Computed values

r²SCAN+D3(BJ) predicts that WMo3S4Se2Te2 (P3m1) has a softest optical mode frequency at q = 0 (negative if unstable) of 17.05 cm⁻¹.
r2SCAN meta-GGA predicts that normal spinel magnesium aluminate ((110) biaxial strain, ε = -1%) has a softest optical mode frequency at q = 0 (negative if unstable) of 269.2 cm⁻¹, an orientation-averaged phonon thermal conductivity at room temperature of 41.30 W/m·K and a lattice thermal conductivity (κ_xx + κ_yy + κ_zz)/3 at room temperature with one isotope per element of 41.85 W/m·K. Measurements on unstrained MgAl2O4 (Fd-3m) find a thermal conductivity of 15 W/(m K) (ceramic).
GGA-PBEsol predicts that Mg2Co3In (Cmmm) has a softest optical mode frequency at q = 0 (negative if unstable) of 49.21 cm⁻¹.
PET-OMat-S (machine-learned potential) gives anti-CdI2-type dititanium oxide (applied [11-20]–[1-100] shear of +1.5%) a softest optical mode frequency at q = 0 (negative if unstable) of 145.7 cm⁻¹.